DFT results

At the r²SCAN level, monoclinic ZnV<sub>2</sub>O<sub>6</sub> (zinc metavanadate) [C2] shows an onset of strong absorption (10 per μm) of 3.311 eV, a reflectance at 589 nm of 17.30 %, a refractive index at 589 nm of 2.424, an extinction coefficient at 589 nm of 0.000, a refractive index at 193 nm of 1.888 and an extinction coefficient at 193 nm of 1.557.
At the TASK level, orthorhombic GaInS<sub>2</sub>Se [Cmc2<sub>1</sub>] shows an onset of strong absorption (10 per μm) of 3.520 eV, a reflectance at 589 nm of 18.76 %, a refractive index at 589 nm of 2.528, an extinction coefficient at 589 nm of 0.000, a refractive index at 193 nm of 2.692 and an extinction coefficient at 193 nm of 1.289.
At the r²SCAN level, tetragonal Ag<sub>3</sub>CuS<sub>2</sub> [I4<sub>1</sub>/a] shows an onset of strong absorption (10 per μm) of 2.082 eV, a reflectance at 589 nm of 34.57 %, a refractive index at 589 nm of 3.780, a refractive index at 193 nm of 1.744 and an extinction coefficient at 193 nm of 1.702.
According to HSE06, LaCu2BiO2Te2 [Cmm2] has an onset of strong absorption (10 per μm) of 2.134 eV, a reflectance at 589 nm of 35.44 %, a refractive index at 589 nm of 3.893, an extinction coefficient at 589 nm of 0.421, a refractive index at 193 nm of 2.162 and an extinction coefficient at 193 nm of 2.403.
Experimentally, S (Fddd) has a refractive index of 2.038 (native sulphur). At the r2SCAN+rVV10 level, rhombohedral sulfur shows an onset of strong absorption (10 per μm) of 3.140 eV, a reflectance at 589 nm of 21.69 %, a refractive index at 589 nm of 2.743, an extinction coefficient at 589 nm of 0.001, a refractive index at 193 nm of 1.437 and an extinction coefficient at 193 nm of 1.256.
According to SCAN+rVV10, triclinic Ga<sub>2</sub>S<sub>2</sub>SeTeZn [P1] (uniaxial strain ε = +0.8% along [001]) has an onset of strong absorption (10 per μm) of 2.705 eV, a reflectance at 589 nm of 26.05 %, a refractive index at 589 nm of 3.080, an extinction coefficient at 589 nm of 0.113, a refractive index at 193 nm of 2.114 and an extinction coefficient at 193 nm of 2.145.
At the GGA-PBEsol level, K2MgCl2I2 [I4/mmm] (at 1.5 GPa) shows an onset of strong absorption (10 per μm) of 5.102 eV, a reflectance at 589 nm of 10.97 %, a refractive index at 589 nm of 1.991, an extinction coefficient at 589 nm of 0.000, a refractive index at 193 nm of 2.651 and an extinction coefficient at 193 nm of 1.490.
At the HSE06 level, tetragonal AlH<sub>5</sub>Na<sub>2</sub> [P4/mmm] (biaxial ε<sub>∥</sub> = +1.2%, (110) plane) shows an onset of strong absorption (10 per μm) of 5.855 eV, a reflectance at 589 nm of 6.601 %, a refractive index at 589 nm of 1.692, an extinction coefficient at 589 nm of 0.000, a refractive index at 193 nm of 2.315 and an extinction coefficient at 193 nm of 0.583.